First-principles data

Formula  Symmetry  System  Theory  Remark  Result
magnesium tantalum oxide Mg$_2$Ta$_2$O$_7$  #2  (010) face, t$_{film}$ = 5.1 Å  DFT-r2SCAN  -  electron affinity 2.6 eV
titanium tantalum aluminum carbide Ti$_2$Ta$_2$AlC$_3$  #156  N substitutional on C (N$_\text{C}$) (site 2 of 6), 16.7% N-doped  DFT-PBEsol  -  density of states within about 0.4 eV of the Fermi level 0.311 states/eV per atom
magnesium nickel antimonide MgNi$_2$Sb  #225  (110) face, t$_{film}$ = 6.5 Å  DFT-r2SCAN  -  mean distance to the nearest neighbour 2.570 Å; distance between the film's outermost nuclei 4.770 Å; shortest distance between two atoms 2.468 Å
Cu2Ti3O8  C2/m  Nb substituting for Ti (site 1 of 2), 1 in 6  WC  not the ground state; doubtful: it includes the strain energy of another functional's geometry  substitution energy 0.3 eV
W2N3  -  S substituting for N (3-fold site) in a sheet, 1 in 21  HISS  doubtful  work function 7.8 eV
Nb$_4$CoNi$_5$Al$_2$ intermetallic  #38  -  DFT-HSE06  -  volume 13 Å³/atom
In$_{15}$CdP$_8$As$_6$Sb$_2$  #1  -  DFT-HSE06  -  computed widest gap near the Fermi level 0.257 eV; computed gap between filled and empty levels 0.000 eV
yttrium aluminum selenide Y$_3$AlSe$_2$  -  (001)-oriented film, approximately 13 Å thick, indexed in the ordered unit cell, with La on the outermost Y sites  DFT-HSE06  doubtful  work function 2.3 eV